Relaxed structures from a DFT study of O on N's site near the interface of SiO2 on Si3N4

They can include metastable forms and reference structures, such as a clean host or a free molecule. Learned potentials proposed many of the starting structures, and made any amorphous part.

A periodic cell (H11N80O76Si97, charge -1), relaxed in r2SCAN:
264
Lattice="11.3 0 0 0 11.3 0 0.0291 0.0511 25.4063" pbc="T T T"
N 1.779 6.466 0.335
Si 6.862 8.624 0.283
Si 3.206 9.731 0.348
O 10.451 10.558 0.31
O 9.007 5.866 0.367
N 10.703 7.843 0.42
O 6.359 10.127 0.437
Si 9.602 2.306 0.692
O 4.999 5.938 0.773
N 4.165 8.377 0.84
O 11.083 3.006 0.906
N 1.653 9.246 0.867
Si 1.131 2.054 1.039
Si 6.134 4.8 1.072
O 3.5 11.097 1.174
N 8.216 3.056 1.265
Si 3.48 3.851 1.302
Si 10 6.599 1.413
N 6.12 1.066 1.508
O 2.556 2.558 1.625
N 5.077 3.557 1.715
N 9.369 0.975 1.814
N 6.606 7.914 1.859
Si 10.632 11.142 1.853
N 11.203 5.505 1.999
Si 1.517 6.136 1.961
Si 6.521 10.749 1.992
Si 7.739 1.393 2.121
N 0.7 0.893 2.19
N 2.715 4.974 2.329
N 7.114 5.249 2.435
Si 5.009 8.402 2.389
Si 5.509 2.153 2.642
Si 1.306 9.199 2.573
Si 8.003 3.805 2.771
N 10.988 9.791 2.843
Si 3.808 11.028 2.812
N 9.144 7.084 2.906
H 10.262 9.089 2.945
N 5.177 10.019 2.895
Si 7.388 6.875 2.967
N 1.463 7.542 3.076
N 7.044 2.497 3.43
Si 10.969 4.586 3.431
H 3.668 6.778 3.46
N 2.411 10.178 3.487
N 4.279 1.276 3.573
N 0.884 3.411 3.722
N 9.48 3.82 3.705
N 4.389 7.443 3.695
Si 0.718 1.678 3.806
Si 2.384 4.232 3.835
H 9.708 1.694 3.963
N 10.482 1.271 4.449
Si 9.66 6.685 4.536
N 11.165 5.967 4.638
N 6.829 7.34 4.602
N 2.414 5.65 4.735
Si 1.339 6.902 4.713
N 1.955 1.125 4.904
N 3.432 3.505 4.983
Si 3.53 1.839 5.063
N 8.455 5.515 5.138
Si 1.911 10.693 5.061
H 7.413 2.422 5.162
Si 5.242 7.18 5.158
Si 9.037 3.961 5.419
N 0.345 10.373 5.659
Si 10.296 0.275 5.758
N 8.059 2.665 5.939
Si 7.795 6.802 5.935
N 9.274 7.743 5.86
Si 3.307 4.959 5.953
N 4.864 5.641 6.034
N 1.851 7.677 6.213
N 3.076 10.119 6.231
H 10.89 4.907 6.313
N 8.932 10.651 6.27
H 5.565 10.649 6.403
N 10.207 4.217 6.61
N 5.067 8.249 6.56
N 4.184 1.51 6.662
Si 3.354 8.502 6.787
Si 9.303 9.054 6.89
Si 4.291 11.107 6.945
N 10.751 0.822 7.297
N 2.28 5.145 7.375
Si 5.795 5.244 7.437
N 7.009 6.525 7.416
Si 0.38 10.611 7.357
Si 7.474 2.46 7.524
N 6.069 3.518 7.649
Si 1.83 6.771 7.734
Si 7.993 10.871 7.738
Si 6.333 8.112 7.849
N 7.704 9.138 7.754
N 6.807 0.841 7.912
N 10.773 9.268 7.952
N 1.643 0.181 8.147
Si 4.679 2.521 8.065
Si 10.264 3.762 8.213
N 0.597 3.126 8.279
N 3.167 7.668 8.325
Si 0.538 1.462 8.397
N 8.931 2.691 8.494
Si 1.964 4.036 8.627
N 4.23 10.821 8.685
N 3.275 3.063 8.876
N 4.905 5.516 8.86
N 0.593 6.934 8.951
Si 5.674 0.349 9.224
N 8.886 11.15 9.186
Si 0.251 8.59 9.299
Si 4.298 6.995 9.437
Si 2.613 10.944 9.428
N 5.619 8.126 9.468
Si 9.411 1.45 9.582
N 10.23 4.829 9.566
H 5.28 4.961 9.621
N 5.109 1.837 9.703
N 1.71 9.527 9.877
N 11.095 1.246 9.968
H 9.347 4.869 10.053
N 1.708 4.8 10.168
Si 0.247 5.714 10.196
N 6.474 10.632 10.301
Si 3.583 2.277 10.409
N 2.429 0.972 10.673
Si 8.061 11.164 10.671
Si 5.868 9.125 10.837
N 10.909 8.675 10.893
N 8.445 1.566 10.984
N 3.859 6.483 11.037
H 8.798 7.04 11.042
Si 2.926 5.006 11.349
Si 0.664 0.848 11.366
Si 1.178 9.201 11.469
N 3.685 3.465 11.707
N 11.166 6.234 11.838
Si 9.98 7.53 11.765
O 7.037 8.727 11.937
N 4.465 9.172 11.911
N 8.711 10.74 12.232
Si 3.764 7.632 12.314
N 0.951 10.665 12.284
N 2.036 8.001 12.411
Si 9.092 1.155 12.49
N 10.792 1.587 12.598
O 2.232 5.398 12.783
O 5.632 4.739 12.924
Si 1.151 6.598 12.936
Si 7.436 9.932 12.998
N 6.09 11.063 13.034
Si 4.549 3.537 13.243
N 9.63 8.157 13.323
Si 4.61 10.246 13.31
H 10.187 8.987 13.502
O 3.265 11.133 13.533
O 5.433 2.247 13.596
O 8.062 1.618 13.688
N 4.669 7.048 13.75
Si 1.702 10.744 13.807
Si 6.025 5.962 13.91
O 7.477 6.75 13.903
Si 6.522 1.14 13.961
Si 0.131 1.891 14.129
O 1.233 3.066 14.161
O 0.84 6.869 14.521
Si 8.43 7.947 14.524
O 0.912 0.559 14.636
O 3.629 3.75 14.611
O 1.528 9.42 14.689
N 7.575 9.442 14.651
N 4.85 9.546 14.896
O 10.294 2.234 15.207
Si 4.528 7.916 15.239
O 6.207 5.16 15.322
Si 2.27 3.292 15.401
O 6.396 0.528 15.477
Si 1.539 8.009 15.461
Si 6.288 10.187 15.633
O 3.061 7.613 15.83
O 9.137 7.783 15.968
O 2.444 1.877 16.233
O 5.652 7.406 16.323
O 1.541 4.367 16.433
Si 6.35 5.976 16.709
Si 10.265 2.024 16.803
O 10.517 5.794 16.813
O 0.835 8.231 16.892
O 8.762 1.598 17.138
Si 9.324 6.799 17.235
O 6.157 9.956 17.244
O 0.096 0.975 17.26
O 7.846 6.105 17.325
Si 1.705 0.905 17.363
Si 0.241 4.685 17.399
O 1.979 10.582 17.472
O 10.62 3.379 17.577
O 5.49 5.148 17.755
Si 1.226 9.263 18.099
O 4.699 2.812 18.369
Si 7.99 1.802 18.536
O 7.292 3.266 18.611
Si 5.845 10.783 18.613
O 6.851 0.713 18.671
O 2.274 1.588 18.722
O 9.69 7.513 18.657
O 11.094 9.718 18.714
O 4.391 0.182 18.752
Si 5.815 3.929 18.751
O 0.64 5.156 18.877
Si 3.84 1.664 19.128
O 2.104 8.43 19.206
Si 9.994 8.856 19.544
O 9.08 1.478 19.676
O 8.568 9.575 19.771
O 6.043 9.857 19.93
O 5.741 4.645 20.189
O 3.843 6.593 20.223
Si 0.759 5.004 20.487
Si 2.517 7.507 20.502
O 3.939 2.135 20.667
O 1.864 3.84 20.693
O 1.325 6.471 20.939
Si 7.38 9.857 20.859
O 10.638 8.76 21.039
Si 4.843 5.64 21.102
Si 8.985 1.003 21.225
O 10.663 4.57 21.244
O 7.672 0.05 21.47
Si 3.139 3.264 21.509
O 10.246 0.069 21.602
O 2.893 8.498 21.738
O 8.963 2.437 21.977
O 3.995 4.562 21.975
O 5.797 6.565 21.99
O 7.27 8.737 22.017
Si 10.847 9.966 22.145
Si 10.041 3.578 22.424
O 1.122 10.288 22.384
O 2.647 2.468 22.796
O 11.283 2.699 22.942
Si 6.8 7.443 22.907
Si 2.194 9.237 22.995
O 8.084 6.529 23.293
O 10.121 9.446 23.481
O 9.321 4.366 23.637
Si 1.39 2.949 23.665
O 1.442 4.633 23.712
O 1.276 8.156 23.786
O 3.658 6.575 23.996
O 3.213 9.872 24.1
Si 8.323 5.376 24.427
N 6.068 7.851 24.396
Si 2.526 5.518 24.562
H 9.546 1.89 24.711
O 1.472 1.883 24.88
O 6.901 4.798 24.984
Si 4.682 7.191 25.141
Si 9.93 9.233 25.077
O 3.344 4.253 25.156
O 8.425 8.771 25.278
Si 1.056 7.984 25.38

A periodic cell (H11N80O76Si97, charge -1), relaxed in r2SCAN:
264
Lattice="11.3 0 0 0 11.3 0 0.0291 0.0511 25.4063" pbc="T T T"
O 8.444 8.944 0.06
Si 3.368 9.961 0.213
N 1.818 6.46 0.325
O 10.61 10.599 0.284
O 9.032 5.909 0.376
N 10.757 7.872 0.443
Si 6.89 8.76 0.403
Si 9.704 2.237 0.657
O 5.037 5.938 0.763
N 4.188 8.398 0.808
N 1.772 9.255 0.841
O 11.153 2.932 0.902
Si 5.849 10.697 1.022
Si 1.222 1.984 1.054
Si 6.15 4.801 1.057
N 8.367 3.077 1.244
Si 3.525 3.83 1.305
O 3.13 11.272 1.317
Si 10.046 6.624 1.418
N 6.36 0.938 1.521
O 2.592 2.558 1.679
N 5.139 3.469 1.658
N 9.326 0.844 1.782
Si 1.576 6.127 1.947
N 6.62 7.915 1.91
Si 10.69 11.11 1.86
Si 7.832 1.555 2.006
N 11.242 5.508 2.002
N 0.686 0.905 2.241
N 2.773 4.963 2.328
Si 5.011 8.44 2.344
N 7.133 5.237 2.427
Si 1.384 9.191 2.523
Si 5.568 2.067 2.62
N 5.118 10.125 2.562
Si 8.068 3.845 2.755
N 11.04 9.759 2.835
Si 3.715 11.056 2.817
N 9.161 7.079 2.916
H 10.333 9.035 2.905
Si 7.399 6.873 2.979
N 1.521 7.528 3.07
N 7.115 2.481 3.342
Si 11.005 4.609 3.443
N 4.338 1.264 3.59
H 3.462 7.244 3.559
N 2.429 10.124 3.563
N 0.908 3.427 3.745
N 9.511 3.834 3.716
N 4.403 7.569 3.721
Si 0.729 1.695 3.833
Si 2.42 4.241 3.832
H 9.725 1.791 4.039
N 10.483 1.288 4.468
Si 9.668 6.7 4.547
N 6.827 7.324 4.611
N 2.426 5.657 4.736
N 11.174 5.986 4.65
Si 1.351 6.908 4.713
N 1.987 1.126 4.901
N 3.459 3.515 4.989
Si 3.561 1.849 5.068
N 8.464 5.523 5.142
Si 1.91 10.69 5.091
H 7.411 2.422 5.18
Si 5.237 7.209 5.164
Si 9.045 3.976 5.427
N 0.337 10.4 5.68
Si 10.293 0.294 5.779
N 8.056 2.68 5.94
Si 7.793 6.803 5.944
N 9.267 7.754 5.868
Si 3.314 4.97 5.958
N 4.864 5.665 6.044
N 1.862 7.685 6.215
H 10.903 4.903 6.321
N 3.067 10.13 6.275
N 8.925 10.666 6.278
H 5.557 10.658 6.423
N 10.212 4.22 6.617
N 5.074 8.264 6.58
N 4.193 1.521 6.675
Si 3.359 8.512 6.807
Si 9.298 9.066 6.899
Si 4.285 11.119 6.971
N 10.738 0.838 7.321
N 2.28 5.153 7.378
Si 5.792 5.259 7.445
N 7.015 6.531 7.431
Si 0.371 10.628 7.378
Si 7.469 2.473 7.534
N 6.067 3.53 7.652
Si 1.83 6.779 7.737
N 7.703 9.148 7.764
Si 7.988 10.882 7.751
N 6.804 0.855 7.923
Si 6.336 8.119 7.864
N 10.767 9.279 7.959
Si 4.677 2.535 8.078
N 1.637 0.199 8.162
Si 10.26 3.773 8.223
N 0.593 3.141 8.289
N 3.165 7.673 8.337
Si 0.533 1.479 8.415
N 8.925 2.704 8.499
Si 1.962 4.049 8.633
N 4.225 10.838 8.708
N 3.269 3.071 8.883
N 4.904 5.523 8.871
N 0.588 6.943 8.95
Si 5.67 0.366 9.241
N 8.884 11.159 9.196
Si 0.245 8.597 9.303
Si 4.296 7.001 9.448
Si 2.605 10.956 9.443
N 5.618 8.133 9.48
Si 9.405 1.461 9.59
N 10.223 4.842 9.57
H 5.284 4.971 9.631
N 5.108 1.855 9.717
N 1.7 9.538 9.882
N 11.087 1.263 9.982
H 9.339 4.89 10.055
N 1.703 4.814 10.172
Si 0.242 5.726 10.199
N 6.471 10.641 10.307
Si 3.574 2.287 10.419
N 2.421 0.983 10.685
Si 8.056 11.173 10.68
Si 5.859 9.135 10.846
N 10.898 8.683 10.894
N 8.436 1.576 10.989
N 3.852 6.491 11.046
H 8.788 7.046 11.034
Si 0.653 0.86 11.379
Si 2.917 5.016 11.358
Si 1.166 9.211 11.473
N 3.668 3.472 11.716
N 11.155 6.243 11.839
Si 9.966 7.537 11.764
O 7.027 8.738 11.944
N 4.454 9.184 11.916
N 8.701 10.751 12.242
Si 3.75 7.644 12.319
N 0.939 10.674 12.289
N 2.022 8.009 12.411
Si 9.079 1.167 12.498
N 10.779 1.594 12.607
O 2.219 5.406 12.789
O 5.604 4.747 12.929
Si 1.138 6.607 12.94
Si 7.424 9.943 13.006
N 6.078 11.073 13.038
Si 4.528 3.541 13.254
N 9.606 8.158 13.32
Si 4.597 10.258 13.316
H 10.171 8.98 13.513
O 3.252 11.146 13.535
O 5.417 2.254 13.601
O 8.046 1.632 13.69
N 4.643 7.061 13.757
Si 1.691 10.75 13.812
Si 5.994 5.969 13.917
O 7.448 6.749 13.905
Si 6.508 1.149 13.966
Si 0.113 1.888 14.142
O 1.213 3.063 14.175
O 0.825 6.878 14.523
Si 8.405 7.946 14.52
O 0.893 0.556 14.645
O 3.607 3.744 14.622
O 1.525 9.424 14.689
N 7.559 9.446 14.654
N 4.832 9.558 14.901
O 10.268 2.216 15.214
Si 4.505 7.929 15.248
O 6.159 5.164 15.328
Si 2.251 3.283 15.416
O 6.385 0.535 15.48
Si 1.52 8.017 15.469
Si 6.274 10.194 15.638
O 3.041 7.624 15.846
O 9.117 7.773 15.957
O 2.422 1.866 16.245
O 5.636 7.421 16.323
O 1.52 4.358 16.442
Si 6.317 5.982 16.711
Si 10.238 2.012 16.812
O 10.504 5.794 16.818
O 0.795 8.243 16.886
O 8.739 1.578 17.151
Si 9.295 6.786 17.222
O 6.146 9.965 17.247
O 0.075 0.973 17.277
O 7.823 6.084 17.3
Si 1.683 0.901 17.386
Si 0.216 4.674 17.403
O 1.946 10.577 17.502
O 10.581 3.378 17.57
O 5.455 5.181 17.774
Si 1.2 9.247 18.115
O 4.669 2.848 18.371
Si 7.958 1.817 18.539
O 7.263 3.282 18.58
O 9.625 7.509 18.642
Si 5.817 10.795 18.61
O 4.366 0.203 18.714
O 6.821 0.727 18.685
O 2.254 1.6 18.736
Si 5.795 3.955 18.759
O 11.074 9.686 18.758
O 0.618 5.122 18.884
Si 3.826 1.681 19.123
O 2.099 8.386 19.177
Si 9.918 8.845 19.534
O 9.036 1.529 19.698
O 8.508 9.613 19.721
O 5.991 9.87 19.932
O 5.772 4.666 20.204
O 3.863 6.576 20.23
Si 0.767 4.975 20.49
Si 2.518 7.473 20.48
O 3.962 2.133 20.663
O 1.894 3.832 20.691
Si 7.34 9.877 20.843
O 1.322 6.446 20.921
Si 4.872 5.653 21.132
O 10.472 8.692 21.053
Si 8.942 1.011 21.233
O 10.685 4.529 21.263
O 7.614 0.075 21.459
Si 3.169 3.262 21.511
O 10.169 11.33 21.586
O 2.863 8.461 21.709
O 8.98 2.421 22.033
O 4.026 4.557 21.987
O 5.815 6.583 22.037
O 7.28 8.755 22.003
Si 10.744 9.914 22.123
O 1.021 10.198 22.257
Si 10.071 3.559 22.459
O 2.675 2.454 22.788
Si 6.83 7.483 22.939
Si 2.091 9.187 22.93
O 11.31 2.691 23.005
O 8.115 6.551 23.307
O 10.065 9.445 23.503
Si 1.443 2.942 23.684
O 9.357 4.372 23.665
O 1.502 4.625 23.714
O 1.214 8.092 23.755
O 3.728 6.574 24
O 3.019 9.904 23.993
Si 8.362 5.398 24.437
N 6.159 7.922 24.451
Si 2.587 5.523 24.561
H 9.602 1.808 24.69
O 1.566 1.866 24.892
O 6.957 4.775 24.998
Si 4.739 7.233 25.145
Si 9.997 9.275 25.112
O 3.387 4.241 25.164
O 4.852 10.806 25.186
Si 1.133 8.012 25.377

A periodic cell (H11N80O76Si97, charge +1), relaxed in r2SCAN:
264
Lattice="11.3 0 0 0 11.3 0 0.0291 0.0511 25.4063" pbc="T T T"
Si 3.274 9.676 0.134
O 6.4 10.146 0.142
Si 6.917 8.607 0.22
N 1.842 6.475 0.329
O 10.536 10.59 0.324
O 9.019 5.918 0.354
N 10.775 7.881 0.44
O 3.946 11.111 0.575
Si 9.647 2.243 0.677
N 4.226 8.352 0.725
O 5.013 5.927 0.791
N 1.761 9.306 0.832
O 11.097 2.939 0.951
Si 1.171 2.012 1.07
Si 6.14 4.798 1.092
Si 5.485 10.953 1.152
N 8.312 3.084 1.281
Si 3.488 3.81 1.337
Si 10.029 6.633 1.397
N 6.226 1.043 1.633
O 2.605 2.486 1.689
N 9.259 0.847 1.819
N 5.095 3.518 1.772
N 6.633 7.971 1.82
Si 1.547 6.133 1.944
Si 10.637 11.125 1.885
N 11.222 5.522 1.993
Si 7.775 1.585 2.056
N 0.688 0.883 2.234
N 2.714 4.945 2.329
Si 5.015 8.366 2.286
N 7.131 5.283 2.432
Si 1.373 9.207 2.539
N 5.097 10.067 2.621
Si 5.546 2.17 2.767
Si 8.062 3.891 2.792
N 11.055 9.774 2.844
N 9.163 7.13 2.887
H 10.363 9.038 2.949
Si 7.41 6.931 2.95
N 1.526 7.559 3.047
N 7.108 2.535 3.409
Si 3.908 10.947 3.353
Si 10.988 4.64 3.452
H 3.553 7.023 3.498
N 2.423 10.187 3.574
N 0.883 3.442 3.746
N 9.503 3.865 3.737
N 4.411 7.528 3.664
N 4.387 1.243 3.775
Si 0.699 1.715 3.837
Si 2.385 4.263 3.857
H 9.72 1.887 4.097
N 10.456 1.295 4.451
Si 9.663 6.751 4.534
N 11.171 6.031 4.629
N 6.826 7.399 4.567
N 2.428 5.697 4.725
Si 1.351 6.947 4.714
N 1.955 1.162 4.917
N 3.436 3.55 5.002
N 8.449 5.581 5.109
Si 5.245 7.229 5.149
Si 3.494 1.905 5.201
H 7.415 2.473 5.222
Si 1.847 10.744 5.156
Si 9.031 4.043 5.46
N 0.292 10.426 5.693
Si 10.255 0.343 5.8
N 9.261 7.813 5.84
Si 7.787 6.868 5.92
N 8.063 2.734 5.971
Si 3.308 5.022 5.97
N 4.872 5.688 6.014
N 1.856 7.732 6.2
N 3.089 10.178 6.226
N 8.896 10.711 6.285
H 10.861 5.015 6.38
H 5.538 10.722 6.421
N 5.065 8.304 6.538
N 4.155 1.567 6.743
N 10.18 4.315 6.653
Si 3.359 8.542 6.799
Si 9.277 9.108 6.902
Si 4.276 11.163 7.011
N 10.725 0.883 7.325
N 2.275 5.192 7.372
Si 5.794 5.293 7.437
N 7.003 6.577 7.394
Si 0.322 10.662 7.409
Si 7.467 2.508 7.567
N 6.063 3.566 7.663
Si 1.817 6.819 7.743
N 7.685 9.183 7.753
Si 7.969 10.92 7.773
N 6.784 0.893 7.934
Si 6.325 8.154 7.866
N 10.734 9.303 7.963
Si 4.679 2.588 8.141
N 1.622 0.217 8.152
N 0.589 3.177 8.272
Si 10.251 3.812 8.25
N 3.162 7.712 8.32
Si 0.529 1.516 8.429
N 8.924 2.732 8.518
Si 1.954 4.089 8.645
N 4.209 10.857 8.721
N 4.896 5.567 8.846
N 3.264 3.12 8.914
N 0.57 6.968 8.936
N 8.873 11.189 9.204
Si 5.658 0.391 9.267
Si 0.219 8.618 9.313
Si 4.287 7.035 9.453
N 5.607 8.165 9.469
Si 2.579 10.977 9.457
Si 9.395 1.488 9.616
N 10.208 4.88 9.587
H 5.263 5.008 9.609
N 5.091 1.879 9.742
N 1.677 9.557 9.875
N 11.081 1.292 9.985
H 9.367 4.83 10.145
N 1.697 4.855 10.172
Si 0.232 5.758 10.211
N 6.466 10.659 10.308
Si 3.553 2.312 10.449
N 2.4 1.005 10.68
Si 8.049 11.192 10.699
N 10.882 8.697 10.898
Si 5.855 9.153 10.86
N 8.425 1.596 11.006
N 3.851 6.508 11.04
H 8.774 7.059 11.046
Si 0.632 0.876 11.397
Si 2.914 5.034 11.367
Si 1.155 9.222 11.478
N 3.651 3.489 11.734
N 11.145 6.263 11.841
Si 9.948 7.552 11.777
O 7.032 8.753 11.938
N 4.45 9.193 11.918
Si 3.748 7.654 12.328
N 0.935 10.688 12.286
N 8.696 10.767 12.251
N 2.016 8.018 12.401
Si 9.067 1.183 12.52
N 10.769 1.608 12.612
O 2.213 5.423 12.791
O 5.593 4.754 12.932
Si 1.129 6.619 12.94
Si 7.426 9.947 13.02
N 6.076 11.075 13.047
Si 4.521 3.551 13.276
N 9.6 8.174 13.331
Si 4.596 10.261 13.331
H 10.175 8.986 13.537
O 3.248 11.147 13.534
O 5.401 2.254 13.608
O 8.031 1.643 13.707
N 4.638 7.065 13.759
Si 1.688 10.754 13.815
Si 5.996 5.975 13.917
O 7.444 6.762 13.894
Si 6.494 1.153 13.983
Si 0.107 1.893 14.15
O 1.209 3.064 14.18
O 0.807 6.878 14.517
Si 8.401 7.946 14.533
O 0.886 0.557 14.644
O 3.598 3.758 14.638
O 1.512 9.421 14.676
N 7.558 9.447 14.665
N 4.83 9.555 14.912
O 10.256 2.204 15.217
O 6.178 5.168 15.323
Si 4.495 7.925 15.258
Si 2.245 3.276 15.426
O 6.371 0.533 15.494
Si 1.506 8.015 15.457
Si 6.272 10.19 15.649
O 3.025 7.624 15.843
O 9.108 7.756 15.969
O 2.431 1.852 16.238
O 5.611 7.402 16.342
O 1.498 4.329 16.461
Si 6.309 5.969 16.719
Si 10.231 1.968 16.811
O 10.479 5.76 16.826
O 0.769 8.233 16.867
O 8.747 1.486 17.157
Si 9.287 6.769 17.233
O 0.084 0.944 17.263
O 7.804 6.095 17.34
O 6.16 9.944 17.256
Si 1.691 0.875 17.364
Si 0.182 4.632 17.406
O 1.967 10.55 17.471
O 10.546 3.336 17.579
O 5.451 5.121 17.753
Si 1.207 9.231 18.081
O 4.678 2.768 18.362
Si 7.966 1.763 18.535
O 7.277 3.231 18.54
Si 5.826 10.749 18.628
O 6.822 0.686 18.737
O 2.256 1.552 18.729
Si 5.802 3.883 18.716
O 9.663 7.486 18.654
O 4.366 0.132 18.755
O 11.101 9.689 18.752
O 0.58 5.069 18.897
Si 3.823 1.618 19.121
O 2.091 8.336 19.139
Si 9.969 8.826 19.528
O 9.041 1.5 19.709
O 8.556 9.579 19.738
O 6.023 9.813 19.945
O 5.761 4.567 20.178
O 3.844 6.49 20.153
Si 2.509 7.394 20.406
Si 0.73 4.926 20.494
O 3.928 2.078 20.668
O 1.828 3.761 20.732
Si 7.378 9.823 20.838
O 1.319 6.392 20.915
O 10.562 8.704 21.05
Si 4.848 5.568 21.057
Si 8.964 0.972 21.233
O 10.651 4.51 21.302
Si 3.138 3.208 21.502
O 7.67 11.297 21.498
O 10.243 0.046 21.587
O 2.892 8.379 21.644
O 3.991 4.516 21.957
O 5.792 6.511 21.957
O 7.311 8.674 21.986
O 8.959 2.374 22.055
Si 10.827 9.933 22.101
O 1.118 10.206 22.293
Si 10.046 3.512 22.468
O 2.678 2.429 22.823
Si 6.842 7.364 22.832
Si 2.175 9.128 22.856
O 11.291 2.639 23.007
O 8.108 6.431 23.248
O 10.152 9.463 23.494
Si 1.416 2.9 23.677
O 9.353 4.284 23.727
O 1.459 4.582 23.765
O 1.278 8.107 23.757
O 3.252 9.729 23.916
O 3.708 6.497 23.97
Si 8.35 5.339 24.433
N 6.161 7.764 24.366
Si 2.562 5.473 24.566
H 9.564 1.794 24.719
O 1.521 1.855 24.922
O 6.932 4.755 25.031
Si 4.75 7.124 25.071
Si 10 9.269 25.079
O 3.383 4.216 25.195
Si 1.117 7.99 25.355
O 8.496 8.838 25.371
